DFT results

| crystal | symmetry | system | method | remark | result |
|---|---|---|---|---|---|
| NbSeI2 | - | two-dimensional (2D) nanosheet, +2.4% in-plane biaxial strain | PBEsol | - | average nearest-neighbor distance 2.561 Å; thickness between the outermost atoms 4.402 Å; d_min(Se–first shell) 2.298 Å; d_max from Se to its first coordination shell 2.298 Å |
| In2PAs | P3m1 | - | RPBE | - | VRH shear modulus G 26.40 GPa; VRH-averaged elastic modulus E 67.08 GPa; elastic constant C11 86.74 GPa; elastic constant C12 34.12 GPa; elastic constant C13 24.31 GPa; elastic constant C33 99.82 GPa |
| hcp Ni | P63/mmc | no spin | revTPSS | doubtful: the average over energy may be far from the value at the Fermi level itself, and can even change the other way | density of electronic states g(E) within roughly 0.4 eV on either side of the Fermi level 2.222 states/eV per atom |
| K2Zn6O7 | P42/mnm | biaxial ε∥ = -0.75%, (100) plane | PBEsol | - | avg. in-plane stress (+ = tension) -1.134 GPa |
| CoPtNi6 | P4/mmm | - | MACE-MPA-0 (machine-learned potential) | without LO-TO splitting | top zone-centre optical mode 254 1/cm |
| NaLiTa2O6 | R3 | - | MACE-MPA-0 (machine-learned potential) | - | VRH shear modulus G 70.67 GPa; VRH-averaged elastic modulus E 172.7 GPa; elastic constant C11 200.6 GPa; elastic constant C12 41.05 GPa; elastic constant C13 60.77 GPa; elastic constant C33 206.3 GPa |
| In2Al2PAs3 | Pmm2 | - | PBEsol | - | formation enthalpy -0.32 eV atom⁻¹ |
| BaPb2Sn3O9 | P4/mmm | - | r2SCAN+rVV10 | - | average electron effective mass 0.25 m0 |